First-principles data

When the (110) surface of ordered Sn0.5Ge0.5Te in Pm, No. 6 is calculated with r2SCAN+rVV10, the γ_surf is 0.32 J/m².
We ran r2SCAN, for the best-conducting or the mean polarisation on Zr4Fe2N in Fd-3m (remark: above a zero of ε1 at 0.54 eV that is too damped to count) and found that its lowest plasmon energy for the most conductive or the average polarisation is 17.22 eV.
We ran r2SCAN meta-GGA on NiNb2Si2 in C2/m, No. 12 (spin-orbit: if heavy) and found that its ω_log is 22.7 meV and its product λ⟨ω²⟩ of EPC constant and mean square phonon frequency in r2SCAN, with any SOC correction is 84 meV².
When BiSc4S2 in Cmcm, No. 63 is calculated with r2SCAN, for the best-conducting or the mean polarisation (remark: above a zero of ε1 at 0.40 eV that is too damped to count), the lowest plasmon energy for the most conductive or the average polarisation is 17.19 eV.